{"formula": "polar orthorhombic (Pca21) ZrO2 with Mg on 3.12% of the cation sites and compensating vacancies on 1.56% of the O sites", "case": "stress-free, one quasi-random Zr31MgO63 cell", "xc": "HSE", "remark": "not checked against measurements", "calculated Eg (counting any defect levels) [eV]": 5.21}
{"formula": "HfO2:(Sc,W) in the polar Pca2₁ phase, on 6.25% and 3.12% of cation sites respectively", "case": "fully relaxed, single Hf29Sc2WO64 SQS", "xc": "HSE", "remark": "not checked against measurements", "calculated Eg (counting any defect levels) [eV]": 4.11}
{"formula": "planar-constrained hexagonal h-ZnO doped with Sc on 4.17% of cation sites and charge-balanced by 2.08% cation vacancies", "case": "fully relaxed, single Zn45Sc2O48 SQS", "xc": "HSE06 on r2SCAN+rVV10 geometries", "remark": "this method missed its lab check", "calculated Eg (counting any defect levels) [eV]": 2.76}
{"formula": "polar o-HfO2 co-doped with cation-site Sc (3.12%) and anion-site F (1.56%)", "case": "fully relaxed, single Hf31ScO63F SQS", "xc": "HSE", "remark": "not checked against measurements", "calculated Eg (counting any defect levels) [eV]": 6.10}
{"formula": "rock-salt MgO with 2 Be for Mg in 16 formula units", "case": "one quasi-random cell, (001) film at +2% biaxial strain, space group P1", "xc": "DD-PBE0 on r2SCAN+rVV10 geometries", "remark": "not checked against measurements", "calculated Eg [eV]": 7.57}
{"formula": "perovskite phase of BaTiO3", "case": "(001) film at +1% biaxial strain, space group Amm2", "xc": "DD-PBE0 on r2SCAN+rVV10 geometries", "remark": "not checked against measurements", "calculated Eg [eV]": 3.75}
{"formula": "wurtzite GaN doped with 25% Sc on the cation sites", "case": "(0001) film, +1% biaxial strain, one Ga36Sc12N48 SQS", "xc": "r²SCAN", "remark": "the same calculation in HSE06 missed its lab check", "calculated Eg (counting any defect levels) [eV]": 2.68}
{"formula": "polar orthorhombic (Pca21) Hf0.5Zr0.5O2 with Gd on 6.25% of the cation sites and compensating vacancies on 1.56% of the O sites", "case": "(001) film at -1% biaxial strain, one quasi-random Hf15Zr15Gd2O63 cell, uniform polarization reversal with oxygen crossing the cation planes, through Pbcm", "xc": "HSE06 on r2SCAN+rVV10 geometries", "remark": "4f levels left out", "calculated Eg (at the transition state) [eV]": 4.93}
{"formula": "wurtzite Al0.75Sc0.25N in which Ca replaces 6.25% of the cations and 2.08% of the N sites are left vacant for charge compensation", "case": "fully relaxed, one Al33Sc12Ca3N47 SQS, lowest unconstrained polarization switching pathway found for 48 f.u.", "xc": "HSE06 on r2SCAN+rVV10 geometries", "calculated Eg (at the transition state) [eV]": 2.61}
{"formula": "Sn-substituted perovskite CaTiO3 (5 Sn on Ti sites per 8 formula units)", "case": "P1, one SQS, σij = 0", "xc": "LDA", "remark": "not checked against measurements", "calculated Eg [eV]": 3.15}
{"formula": "tetragonal P42/nmc ZrO2 with N occupying 3.12% of anion sites and compensating V_O on 1.56% of O sites", "case": "lattice-matched to the (111) plane of the polar phase at 0% biaxial strain, in its own lowest-energy orientation, Zr32O61N2 supercell", "xc": "HSE06 on r2SCAN+rVV10 geometries", "remark": "not checked against measurements", "calculated Eg (counting any defect levels) [eV]": 4.98}
{"formula": "charge-compensated Al-doped tetragonal HfO2 (P42/nmc) with Al on 6.25% of cation sites and vacancies on 1.56% of O sites", "case": "epitaxial constraint: polar phase (111), biaxial strain +3%, orientation of lowest energy for this phase, 1 SQS, Hf30Al2O63", "xc": "HSE06 on r2SCAN+rVV10 geometries", "remark": "not checked against measurements; the tetragonal cell is distorted, and is tetragonal only on average", "calculated Eg (counting any defect levels) [eV]": 5.96}
{"formula": "a (110) superlattice of perovskite SrTiO3 and BaZrO3", "case": "2 and 2 cation planes in turn, stress-free, space group P2", "xc": "LDA", "remark": "not checked against measurements", "calculated Eg [eV]": 2.44}
{"formula": "P21/c HfO2 co-doped with 3.12% Ta on the cation sublattice and 1.56% N on the anion sublattice", "case": "fully relaxed, single Hf31TaO63N SQS", "xc": "HSE", "remark": "not checked against measurements", "calculated Eg (counting any defect levels) [eV]": 5.16}
{"formula": "antipolar o-HfO2 (Pbca) with Ce substituted at 6.25% of the cation sites", "case": "epitaxial constraint: polar phase (001), biaxial strain 0%, orientation of lowest energy for this phase, 1 SQS, Hf30Ce2O64", "xc": "HSE06 on r2SCAN+rVV10 geometries", "remark": "not checked against measurements", "calculated Eg (counting any defect levels) [eV]": 4.17}
{"formula": "6.25 cat.% Y + 3.12 cat.% Ge co-doped tetragonal Hf0.5Zr0.5O2 (P42/nmc) with compensating O vacancies on 1.56% of O sites", "case": "fully relaxed, single Zr15Hf14Y2GeO63 SQS", "xc": "HSE06 on r2SCAN+rVV10 geometries", "remark": "not checked against measurements", "calculated Eg (counting any defect levels) [eV]": 5.79}
{"formula": "scandium-doped wurtzite AlN (41.7% of cation sites) with dopants only in alternate basal planes", "case": "homogeneous ferroelectric switching via the layered hexagonal (h-BN-like) state, Al28Sc20N48 supercell, zero external stress", "xc": "HSE06 on r2SCAN+rVV10 geometries", "calculated Eg (at the transition state) [eV]": 3.38}
{"formula": "(100) 180° DW in polar Pca21-phase ZrO2", "case": "with the tetragonal pattern reversed and the polar layers in register, strained across the polar axis by 0% along a and +3% along b", "xc": "HSE06 on r2SCAN+rVV10 geometries", "remark": "not checked against measurements", "calculated Eg (of a single domain, on the supercell's k-mesh) [eV]": 5.44, "calculated Eg (with the walls, on the supercell's k-mesh) [eV]": 5.46, "valence-band edge shift with respect to the single domain [eV]": -0.02, "conduction band edge relative to a single domain's [eV]": 0.00}
{"formula": "perovskite BaZrO3 with 4 Ca for Ba in 8 formula units", "case": "one quasi-random cell, stress-free, space group Pm", "xc": "HSE06 on r2SCAN+rVV10 geometries", "remark": "not checked against measurements", "calculated Eg [eV]": 5.01}
{"formula": "Sr-doped polar orthorhombic ZrO2 (Pca2₁) with Sr on 3.12% of cation sites and charge-compensating vacancies on 1.56% of O sites", "case": "uniform switching through the tetragonal structure, (111) film, ε_biax = -2%, one quasirandom Zr31SrO63 cell", "xc": "HSE06 on r2SCAN+rVV10 geometries", "calculated Eg (at the transition state) [eV]": 5.12}
{"formula": "Ce-substituted rutile TiO2 (3 Ce_Ti per 8-f.u. cell)", "case": "C2, one SQS, σij = 0", "xc": "r2SCAN+rVV10", "remark": "not checked against measurements", "calculated Eg [eV]": 2.00}
{"formula": "(Ga + Mo)-doped rutile TiO2 (8-f.u. cell, Ti sites substituted with 2 Ga and 1 Mo)", "case": "energetically preferred among the configurations studied, mechanically free, space group No. 44 (Imm2)", "xc": "DD-PBE0 on r2SCAN+rVV10 geometries", "remark": "not checked against measurements", "calculated Eg [eV]": 2.97}
{"formula": "anatase TiO2 with 1 In for Ti and 1 Sb for Ti in 8 formula units", "case": "lowest arrangement found, stress-free, space group P1", "xc": "HSE06 on r2SCAN+rVV10 geometries", "remark": "not checked against measurements", "calculated Eg [eV]": 3.80}
{"formula": "TiO2 (rutile)", "case": "C2/c film in (111) orientation, strained +0.5% along both in-plane directions", "xc": "DD-PBE0 on r2SCAN+rVV10 geometries", "remark": "not checked against measurements; its symmetry isn't settled", "calculated Eg [eV]": 3.01}
{"formula": "wurtzite AlN with Ca on 8.33% of the cation sites and Si on 8.33% of the cation sites", "case": "(0001) film at -3% biaxial strain, one quasi-random Al40Ca4Si4N48 cell", "xc": "r²SCAN", "remark": "the same calculation in HSE06 missed its lab check", "calculated Eg (counting any defect levels) [eV]": 3.80}
{"formula": "charge-compensated Nd-doped tetragonal ZrO2 (P42/nmc) with Nd on 12.5% of cation sites and vacancies on 3.12% of O sites", "case": "fully relaxed, single Zr28Nd4O62 SQS", "xc": "HSE06 on r2SCAN+rVV10 geometries", "remark": "not checked against measurements; 4f levels left out", "calculated Eg (counting any defect levels) [eV]": 5.48}
{"formula": "tetragonal (P42/nmc) ZrO2 with Gd on 6.25% of the cation sites, Si on 3.12% of the cation sites and compensating vacancies on 1.56% of the O sites", "case": "stress-free, one quasi-random Zr29Gd2SiO63 cell", "xc": "HSE", "remark": "not checked against measurements; 4f levels left out", "calculated Eg (counting any defect levels) [eV]": 5.68}
{"formula": "charge-compensated Er-doped tetragonal ZrO2 (P42/nmc) with Er on 6.25% of cation sites and vacancies on 1.56% of O sites", "case": "epitaxial constraint: polar phase (111), biaxial strain 0%, orientation of lowest energy for this phase, 1 SQS, Zr30Er2O63", "xc": "LDA", "remark": "not checked against measurements; 4f levels left out", "calculated Eg (counting any defect levels) [eV]": 3.91}
{"formula": "Sn-doped polar orthorhombic (Pca2_1) HfO2 with Sn on 6.25% of the cation sites and uncompensated vacancies on 3.12% of the O sites", "case": "zero stress, single Hf30Sn2O62 SQS, homogeneous polarization switching via Pbcm, O ions crossing the cation planes", "xc": "HSE06 on r2SCAN+rVV10 geometries", "calculated Eg (at the transition state) [eV]": 3.89}
{"formula": "RP-phase Sr3Ti2O7 co-doped with 2 La at the Sr site and 2 Sc at the Ti site per 2 f.u.", "case": "lowest-energy configuration found, relaxed to zero stress, space group P-1", "xc": "HSE06 on r2SCAN+rVV10 geometries", "remark": "not checked against measurements", "calculated Eg [eV]": 4.62}
{"formula": "La–Si co-doped polar o-phase Hf0.5Zr0.5O2 (Pca2_1) with La on 12.5% and Si on 6.25% of cation sites, compensated by vacancies on 3.12% of O sites", "case": "fully relaxed, single Hf13Zr13La4Si2O62 SQS", "xc": "HSE", "remark": "not checked against measurements; the polar phase is strongly distorted", "calculated Eg (counting any defect levels) [eV]": 5.40}
{"formula": "Hf0.5Zr0.5O2 + 6.25 at.% Y (cation basis), orthorhombic Pbca, antipolar, with 1.56% of O sites empty to balance the dopant charge", "case": "epitaxial constraint: polar phase (111), biaxial strain 0%, orientation of lowest energy for this phase, 1 SQS, Hf15Zr15Y2O63", "xc": "HSE06 on r2SCAN+rVV10 geometries", "remark": "not checked against measurements", "calculated Eg (counting any defect levels) [eV]": 5.05}